Simulation summary

The (0001) surface of ScZr3In3 in P63/m (12.2 Å film) was studied in GGA-PBEsol, where its E_vac − EF equals 4.0 eV.
The (010) surface plane of Ga2 Mg3 Pd3 in Cmcm, orthorhombic (9.9 Å thick layer) was studied in HSE12s (remark: doubtful), where its E_vac − EF equals 4.1 eV.
The (001) surface plane of β-platinum dioxide in Pnnm, orthorhombic (6.3 Å thick layer) was studied in r²SCAN, where its E_vac − EF equals 5.8 eV.
The (0001) surface plane of Al3 Mo2 V2 in R-3m, rhombohedral (12.3 Å thick layer) was studied in HSE06, where its E_vac − EF equals 4.3 eV.